Calculated properties

When the reaction Zr(CH3O)(MeCp)2(CH2)* → Zr(CH3O)(MeCp)2* + CH2* on Si-terminated ZrSi2(021) (axes c < a < b) is calculated with rev-vdW-DF2 (remark: this method missed its lab check), the barrier height from the adsorbed reactant to the transition state is 0.68 eV.
We ran PBEsol on r2SCAN+rVV10 geometries on (0001)-oriented wurtzite Ga₀.₆₇Sc₀.₃₃N between short-circuited (110)-oriented CoAl electrodes (CoAl of CsCl structure type constrained to the film's in-plane cell, ordered alloy 8 cationic layers thick with minority cations along zigzag chains, one domain, sharp interfaces) (remark: not checked against measurements; the electrode is strained by up to 6.6%) and found that its out-of-plane electric field E_z inside the film (negative if antiparallel to P) is 3.8 MV/cm.
We ran ωB97M(2) with measured sublimation enthalpies on the reaction Ru(tmm)(CO)3(g) + 4 H2O(g) → Ru(s) + 7 CO(g) + 7 H2(g) (tmm: trimethylenemethane) (remark: the same calculation in ωB97M-V missed its lab check) and found that its ΔH_rxn(298 K) is 6.47 eV.
When the hydrogen-boron pair (Hᵢ–B_C) in diamond (carbon) (spin magnetic moments of 1 and 0 μB in charge states -1 and -2, respectively) is calculated with DFT-r2SCAN (remark: the pair isn't bound at some charges; one charge would lose its carrier to a band; such energies were too low in their lab check), the vertical photoionization energy for electron emission from charge state -2 is 0.07 eV and the E_em^vert (h⁺ capture, initial q = -2) is 4.29 eV.
When Ca on Al's site next to N on O's site in alpha-Al2O3 (R-3c) (charge +1, spin 1/2, about C1 symmetry) is calculated with DFT-HSE06 (remark: this charge is never the stable one), the total spin population on the Al atoms is 0.03 electrons, the total spin population on the Ca atoms is 0.00 electrons, the total spin population on the N atoms is 0.59 electrons and the total spin population on the O atoms is 0.38 electrons.
We ran LAK on r2SCAN geometries on an O atom (bonded to 4 Zn at 1.87 to 2.07 Å) in non-crystalline Ga-Zn oxide of metal composition Ga:Zn = 1:5 (quenched sample no. 4, free of defects) (remark: such values missed their lab check; a learned potential made the glass) and found that its ¹⁷O QCC (C_Q) is -2.17 MHz.
When the reaction 1/2 Br2(g) → Br(surface) on Br-adsorbed Al(100) (θ = 3.1 Br/nm², initially adsorbate-free surface) (periodic surface cell, 1.27 nm² in area) is calculated with rev-vdW-DF2//r2SCAN+rVV10 (remark: r2SCAN+rVV10 missed its lab check; a rebuilt layer, which a real surface needn't reach), the avg. reaction energy, zero to current coverage is -1.86 eV and the mean reaction energy between 0.8 nm⁻² and this coverage is -1.90 eV.
We ran RPBE on r2SCAN geometries on Ge on N's site in NbN (P-6m2) (rich limits set by the pure elements or spontaneous vacancies, ignoring other compounds) (remark: not checked against measurements) and found that its Ge impurity formation energy in the Nb-rich limit, referenced to bulk Ge is 3.83 eV and its Ge impurity formation energy in the N-rich limit, referenced to bulk Ge is 5.74 eV.
We ran G0W0@ωB97X-D3(BJ)//ωB97X-D3(BJ) on gaseous Ni(vtms)(CO)3 (name: tricarbonyl(vinyltrimethylsilane)nickel) (remark: not checked against measurements) and found that its binding energy of occupied level 13 counted down from the HOMO, degenerate levels counted once is 15.2 eV, its binding energy of occupied level 14 counted down from the HOMO, degenerate levels counted once is 15.8 eV, its binding energy of occupied level 15 counted down from the HOMO, degenerate levels counted once is 15.8 eV, its binding energy of occupied level 16 counted down from the HOMO, degenerate levels counted once is 16.2 eV, its binding energy of occupied level 17 counted down from the HOMO, degenerate levels counted once is 16.4 eV and its binding energy of occupied level 18 counted down from the HOMO, degenerate levels counted once is 18.8 eV.
We ran r2SCAN+rVV10 on the reaction Ca-O + HF → Ca-F + H-O of one molecule with one Ca-O bond in amorphous phase of CaMgSi₂O₆ (one 2.26 Å bond picked as representative, attacked Ca with 6 O and leaving O with 1 Si + 3 Ca at 90°/117°/127° to the bond, unexposed site) (remark: a learned potential made the glass) and found that its net charge on the attacked Ca by Bader partitioning is 1.63 e and its Bader charge of the leaving oxygen is -1.58 e.
We ran r2SCAN+rVV10 with HSE06 band edges + a hydrogenic model with r2SCAN's band mass on a hafnium dopant on a lead site in rock salt lead sulphide (under the most favourable growth conditions for the dopant, Δμ_Hf = -2.83 eV and Δμ_Pb = 0 eV relative to the elemental phases) (remark: not checked against measurements) and found that its E_f(q = +1, E_F = E_VBM) is -0.16 eV and its E_f(q = 0, E_F = E_VBM) is 0.64 eV.
When a Ga atom (bonded to 5 O at 1.85 to 2.06 Å) (the higher in coupling of 2 such) in non-crystalline In-Ga oxide of metal composition In:Ga = 1:2 (quenched sample no. 5, free of defects) is calculated with LAK on r2SCAN geometries (remark: such values missed their lab check; a learned potential made the glass), the ⁷¹Ga quadrupolar coupling constant C_Q is 11.4 MHz.
When the silicon-silicon pair (Si_Zr–Si_Zr) in monoclinic zirconium oxide (P2₁/c) (charge -1, spin 1/2, about C1 symmetry, nucleus: Zr with 7 O at 2.02 to 2.29 Å, 3.26 Å from the atom with the most spin) is calculated with r2SCAN on HSE06 geometries (remark: this charge is never the stable one), the Voronoi atomic spin population ρ is 0.111 electrons.
We ran DFT-r2SCAN on an O atom (bonded to 3 Ga; 2.86 Å from the defect) at an O vacancy holding one H (charge -1; as H on metal; the missing O was bonded to 3 Ga; nearest metals Ga at 2.0 Å, Ga at 2.0 Å, Ga at 2.6 Å, Ga at 2.7 Å and Ga at 3.0 Å) in Ga₂O₃ (amorphous) (remark: such values missed their lab check; a learned potential made the glass; metals trap two of the electrons) and found that its ¹⁷O QCC (C_Q) is 5.18 MHz and its electric field gradient asymmetry parameter is 0.55.
When an excess Mo atom in non-crystalline ZrSiO₄ (in the +5 charge state, mean over the most stable site of each cell) is calculated with DFT-r2SCAN (remark: a learned potential made the glass), the Bader charge on the Mo atom is 2.58 e and the total spin moment M_tot is 1 Bohr magnetons.
We ran r2SCAN on HSE06 geometries on Mg on Si's site in 4H-SiC (P63mc) (4H polytype, charge -1, spin 1/2, on the quasi-cubic site of Si, about Cs symmetry, nucleus: C with 4 Si at 1.87 to 1.90 Å, 6.4 Å from the atom with the most spin, mean of 2 alike) (remark: in a test radical the isotropic part was over 25% off the all-electron value) and found that its A_iso(¹³C) is 4.47 MHz and its ¹³C anisotropic hyperfine parameter b (A∥ = a + 2b) is 3.03 MHz.
When a C atom (in C3H9O3Si; bonded to 3 H and O; one of 3 alike) of the adsorbed product of the step O-H* + SiPh(OMe)3 → O-Si(OMe)3* + C6H6 on amorphous SiO₂ surface at a coverage of 4.1 OH per nm² (adsorption density 0.69 nm⁻²) is calculated with r2SCAN ΔSCF on r2SCAN+rVV10 geometries (remark: not checked against measurements; one small patch, and a learned potential made the glass; the surface is metastable, as it has a lower form; the product may have lower forms), the core-level C 1s binding-energy shift relative to C bonded to 3 H and O in gaseous SiPh(OMe)3 is 0.09 eV.
When the gas-phase protolysis Ru(C2H5)Cp(CO)2 + HBr → RuCpBr(CO)2 + C2H6 is calculated with ωB97M-V//ωB97X-D3(BJ), the Eckart tunnelling factor κ at 100 °C for the highest TS is 2.9, the Eckart tunnelling factor κ at 200 °C for the highest TS is 1.9, the Eckart tunnelling factor κ at 300 °C for the highest TS is 1.5 and the Eckart tunnelling factor κ at 400 °C for the highest TS is 1.3.
When an O atom (bonded to 1 In, 1 Ga and 1 Zn; 2.73 Å from the defect) at an O vacancy holding one H (charge -1; as H on metal; the missing O was bonded to 1 In, 2 Ga and 1 Zn; nearest metals Ga at 1.5 Å, Zn at 1.7 Å, In at 2.4 Å, Ga at 2.5 Å and Ga at 2.9 Å) in InGaZnO₄ (amorphous) is calculated with DFT-r2SCAN (remark: not checked against measurements; a learned potential made the glass; it may ionize in a larger cell; metals trap two of the electrons, and in HSE06 such forms are almost never as stable as charge +1; without the cell's charged background, about 0.2 eV higher per unit of positive charge; with the core hole its sign may differ), the initial-state O 1s core-level binding energy shift relative to the O average in the defect-free film is -0.38 eV and the initial-state chemical shift of the O 1s XPS binding energy from the same atom's defect-free value is -0.21 eV.
We ran r2SCAN with HSE06 band edges on Ba on Ga's site in Ga7AlAs8 (F-43m) (an ordered alloy, on the 24g site with 4 As neighbours at a mean 2.46 Å) (remark: spin-orbit coupling matters here, and is left out; this method missed its lab check) and found that its acceptor ionization energy (0/-1) is 0.74 eV and its E_c − ε(0/-1) is 0.75 eV.
When an O atom (bonded to 3 In and 1 Zn; 2.27 Å from the defect) at an O vacancy holding one H (charge -1; as H on metal; the missing O was bonded to 3 In and 1 Zn; nearest metals In at 1.9 Å, In at 2.1 Å, In at 2.6 Å, Zn at 2.7 Å and In at 2.9 Å) in non-crystalline In-Zn oxide of metal composition In:Zn = 2:1 is calculated with DFT-r2SCAN (remark: not checked against measurements; a learned potential made the glass; it may ionize in a larger cell; metals trap two of the electrons, and in HSE06 such forms are almost never as stable as charge +1; without the cell's charged background, about 0.2 eV higher per unit of positive charge; with the core hole its sign may differ), the initial-state O 1s core-level binding energy shift relative to the O average in the defect-free film is 0.05 eV and the initial-state chemical shift of the O 1s XPS binding energy from the same atom's defect-free value is 0.08 eV.
When a Zn atom (bonded to 4 O; 3.42 Å from the defect) at an O vacancy with one H 2.4 Å away (charge -1; as H on metal; the missing O was bonded to 1 In and 3 Zn; the metals nearest to the vacant site are In at 1.7 Å, Zn at 1.8 Å, Zn at 2.0 Å, Zn at 2.3 Å and In at 3.3 Å) in non-crystalline In-Zn oxide of metal composition In:Zn = 1:3 is calculated with DFT-r2SCAN (remark: not checked against measurements; a learned potential made the glass; it may ionize in a larger cell; metals trap two of the electrons, and in HSE06 such forms are almost never as stable as charge +1; without the cell's charged background, about 0.2 eV higher per unit of positive charge; with the core hole its sign may differ), the initial-state Zn 1s core-level binding energy shift relative to the Zn average in the defect-free film is 0.11 eV and the initial-state chemical shift of the Zn 1s XPS binding energy from the same atom's defect-free value is -0.03 eV.
When mode I cleavage on (011̄2) in Mg (magnesium metal) (P6₃/mmc) (interlayer spacing 0.63 Å at the cleavage plane) is calculated with DFT-r2SCAN, the unrelaxed E_sep (opening δ = 1.4 Å) is 0.946 J/m^2, the unrelaxed E_sep (opening δ = 1.9 Å) is 1.199 J/m^2, the unrelaxed E_sep (opening δ = 2.6 Å) is 1.400 J/m^2, the unrelaxed E_sep (opening δ = 3.6 Å) is 1.532 J/m^2 and the rigid separation energy in the large-separation limit is 1.604 J/m^2.
When Si on Ga's site with added H near the interface of Si3N4 on the polar faces of Al0.25Ga0.75N (3.2 Å from interface 1 on the Al₀.₂₅Ga₀.₇₅N side, metal-face Al₀.₂₅Ga₀.₇₅N(0001) in contact with Si₃N₄) is calculated with DFT-r2SCAN (remark: one site in one model; not checked against measurements), the E_bind(H) w.r.t. H_i 5.8 Å into Al₀.₂₅Ga₀.₇₅N, positive if bound, E_F at CBM(Al₀.₂₅Ga₀.₇₅N) is 0.45 eV.